First-principles data

MoO2Cl2 adsorbed on a full inhibitor layer of aniline (bound by aniline + OH* → C6H6N* + H2O; 3.4 per nm²) on amorphous SiO2 with 4.1 OH per 100 Å² of surface (in-plane cell area 1.45 nm²) was studied in transition-state theory on r2SCAN+rVV10 (remark: not checked against measurements; one patch of a glass that a learned potential made; the slab has a lower form; with estimated vibrations), where its Arrhenius activation energy of molecular desorption at 400 °C equals 0.44 eV, its log10 of the pre-exponential factor for molecular desorption in s⁻¹ at 400 °C equals 16.4, its log10(k_des/s⁻¹) for molecular desorption at 250 °C equals 12.1 and its log10(k_des/s⁻¹) for molecular desorption at 400 °C equals 13.1. initially bare monoclinic HfO2(-111), after adsorbing 1.5 HCl per nm² (1.31 nm² cell) was studied in r2SCAN+rVV10 (remark: from a provisional projection), where its Cl-Hf ICOHP (avg.), added Cl attached to 1 Hf equals -3.72 eV and its avg. Cl-Hf bond order from ICOBI, added Cl on 1 Hf equals 0.57.